When intermetallic Rh₂ZnNiBi₈ (I4/mmm) is calculated with PET-OMat-S (machine-learned potential), the single-crystal elastic constant C44 is 8.01 GPa, the polycrystalline Poisson's ratio ν (Hill average) is 0.387, the aggregate compressional wave velocity VP is 2.820 km/s, the isotropic aggregate VS is 1.212 km/s and the elastic-constant Debye temperature TD is 137.2 K. We ran mBEEF on HfFeHg4 (F-43m) and found that its net magnetic moment μ is 0.32 μ_B/atom. When intermetallic Pt₃Ni (P4/mmm) (under uniaxial strain of +1.6% in the [001] direction) is calculated with vdW-DF-C09, the DOS within ~0.2 eV of EF is 1.621 states/eV per atom, the mean Fermi speed is 3.138 10⁵ m/s, the spin polarization near the Fermi level is -22.93 % and the maximum site-projected spin moment is 0.688 μ_B. When C16H6F4N2O2 (P21/c) is calculated with HISS (remark: doubtful), the electron effective mass is 3.96 mₑ. When SrPt3B (P4mm) is calculated with PET-OMat-S (machine-learned potential), the volume per atom is 16.9 Å³ per atom. When Sc2Ni2O7 (Fd-3m) is calculated with HSE, the calculated lowest direct band-gap energy E_dir is 1.844 eV. We ran r²SCAN on the tantalum boride Ta₃B₂ (P4/mbm) and found that its single-crystal elastic constant C33 is 494.7 GPa, its single-crystal elastic constant C44 is 217.9 GPa, its polycrystalline Poisson's ratio ν (Hill average) is 0.205, its aggregate compressional wave velocity VP is 6.017 km/s, its isotropic aggregate VS is 3.667 km/s and its elastic-constant Debye temperature TD is 518.6 K. We ran r2SCAN+D3(BJ) on C₇H₇ClO₄ (P-1) (external pressure of 2 GPa) (remark: without LO-TO splitting) and found that its ω_max(Γ) is 3581 cm⁻¹. When In₂Ge₂O₅ (P-3m1) is calculated with GW (G0W0 from r2SCAN), the calculated band gap is 0.73 eV. We ran optB88-vdW on SrFeAl2 (P21/m) and found that its DOS within ~0.4 eV of EF is 1.046 states/eV per atom and its maximum site-projected spin moment is 1.633 μ_B. We ran GGA-PBEsol on Pb₅CdSeTe₅ (P3m1) (-2.4% (0001) biaxial strain, out-of-plane dimension fixed) (remark: doubtful: two programs disagree under PBEsol) and found that its elastic strain energy is 12.87 meV/atom. When the tungsten manganese selenide W₃MnSe₈ (R-3m) is calculated with rev-vdW-DF2, the volume per atom is 20.5 Å³ per atom. We ran B1WC on the calcium zirconium titanium oxide CaZrTi₂O₇ (C2) and found that its calculated lowest direct band-gap energy E_dir is 5.399 eV. We ran mTASK on SrPb₂SnTe₃S (Pm) (fixed CaPb₂SnTe₃S cell) and found that its reciprocal of the direction-averaged inverse hole effective mass is 0.139 mₑ. We ran PET-OMat-S (machine-learned potential) on intermetallic TiTaIrNi₅ (Pmm2) and found that its volume per atom is 12.6 Å³ per atom. When the molybdenum tungsten germanide MoW₂Ge (Ama2) (fixed MoCr₂Ge cell) is calculated with mBEEF, the DOS within ~0.2 eV of EF is 0.379 states/eV per atom. When the iron boride Fe₃B (I-42m) (-3.6% (100) biaxial strain, out-of-plane dimension fixed) is calculated with r²SCAN, the DOS within ~0.4 eV of EF is 0.556 states/eV per atom, the spin polarization near the Fermi level is -19.97 % and the maximum site-projected spin moment is 2.226 μ_B. We ran SG4 on AgHBr2 (I4/mcm) (remark: without LO-TO splitting) and found that its ω_max(Γ) is 918 cm⁻¹. We ran PBEsol+DMFT on SrCrMoO6 (Cm) and found that its calculated band gap is 0.47 eV. When Be2SnGeAs4 (I-4) is calculated with MACE-MPA-0 (machine-learned potential), the Hill-averaged shear modulus GH is 35.74 GPa, the aggregate Young's modulus Y (VRH) is 90.55 GPa, the single-crystal elastic constant C11 is 95.46 GPa, the single-crystal elastic constant C12 is 44.93 GPa, the single-crystal elastic constant C13 is 49.23 GPa and the single-crystal elastic constant C33 is 106.3 GPa. When PdCoFe4 (P4/mmm) is calculated with EAM (force field) (remark: doubtful: it relaxed to a cell whose proportions differ from the given one's by over 8%), the bulk modulus is 184 GPa. When Zr₃S₃Se₂Te (P3m1) is calculated with HSE06+D3(BJ) (remark: doubtful: it includes the strain energy of another functional's geometry), the ΔHf is -1.42 eV atom⁻¹. We ran HSE on GdCN2F (Cmcm) (on the lattice of LaCN2F) and found that its maximum site-projected spin moment is 6.857 μ_B. When ScHfNO₂ (I2₁2₁2₁) is calculated with LDA, the calculated lowest direct band-gap energy E_dir is 2.550 eV. We ran N12-SX on Sn2MnTe4 (C2/m) (spins parallel) and found that its maximum site-projected spin moment is 3.819 μ_B. We ran LDA on CdI2-type SiS₂ (external pressure of 8 GPa) and found that its electron effective mass is 0.30 mₑ. We ran LDA (VWN) on Sr₂SI₂ (R-3m) and found that its reciprocal of the direction-averaged inverse hole effective mass is 0.684 mₑ. We ran revM06 on SrSbO₃ (C2/m) and found that its median optical transition energy is 9.750 eV. We ran GGA-PBEsol on Sr₂PbB₃P₃O₁₅ (C2) (under uniaxial strain of +1% in the [100] direction) and found that its volume per atom is 11.7 Å³ per atom. When intermetallic Ba₂PdCu₃Ga₄ (P-4m2) is calculated with PET-OMat-S (machine-learned potential) (remark: doubtful: it relaxed to a cell whose proportions differ from the given one's by over 8%), the volume per atom is 21.3 Å³ per atom. When the bismuth thallium iron oxide BiTl₂FeO₆ (P1) (++− spin pattern) is calculated with GGA-PBEsol, the average nearest-neighbor distance is 2.096 angstrom. When NOBrF₄ (I4cm) (external pressure of 1 GPa) is calculated with HSE06+D3, the lattice parameter along the a axis is 6.134 angstrom, the cell length c is 10.73 angstrom, the mass density is 3.059 g/cc, the average nearest-neighbor distance is 1.655 angstrom and the average nearest-neighbor distance at the 4-coordinate Br site is 1.894 angstrom.